Computed values

[PBEsol on HSE06 geometries] polar orthorhombic HfO2 [Pca21], Ti_Hf–Zr_Hf complex, charge -2, spin 1, about C1 symmetry, nucleus: O with 1 Zr at 2.04 Å and 2 Hf at 2.10 to 2.14 Å, 3.56 Å from the atom with the most spin (remark: the electron may be partly the host's own): isotropic ¹⁷O hyperfine coupling a = -3.41 MHz, axial ¹⁷O hyperfine coupling b (A∥ = a + 2b) = -0.68 MHz, quadrupole coupling eQVzz/h of ¹⁷O = 1.17 MHz, net spin on the atom (in its Voronoi cell) = 0.017 electrons
[G0W0@ωB97X-D3(BJ)//ωB97X-D3(BJ)] gaseous CH2=C=O, name: ketene: binding energy of occupied level 1 (counted from the highest, with levels of like energy grouped) = 9.8 eV, binding energy of occupied level 2 (counted from the highest, with levels of like energy grouped) = 14.6 eV, binding energy of occupied level 3 (counted from the highest, with levels of like energy grouped) = 15.9 eV, binding energy of occupied level 4 (counted from the highest, with levels of like energy grouped) = 16.9 eV, binding energy of occupied level 5 (counted from the highest, with levels of like energy grouped) = 17.0 eV, binding energy of occupied level 6 (counted from the highest, with levels of like energy grouped) = 18.5 eV
[RPBE on r2SCAN geometries] hexagonal VN [P-6m2], vacancy-assisted Rh migration, on V's site, paired with a vacancy of V, rich limits set by the pure elements or spontaneous vacancies, ignoring other compounds (remark: the same calculation in r2SCAN missed its lab check; diffusion in real samples may be far faster): activation energy of diffusion with equilibrium vacancies (V-rich) = 6.15 eV, activation energy of diffusion with equilibrium vacancies (N-rich) = 4.20 eV
[r2SCAN ΔSCF on r2SCAN+rVV10 geometries] clean (110) surface of GaAs, C atom (bonded to 3 H and N; one of 6 alike) of intact adsorbed SiH(NMe2)3, coverage 0.74 per nm² (remark: not checked against measurements): core-level C 1s binding-energy shift (relative to C bonded to 3 H and N in gaseous SiH(NMe2)3) = 0.06 eV, initial-state part of the C 1s shift (relative to C bonded to 3 H and N in gaseous SiH(NMe2)3) = 1.19 eV, final-state (screening) part of the C 1s shift (relative to C bonded to 3 H and N in gaseous SiH(NMe2)3) = -1.13 eV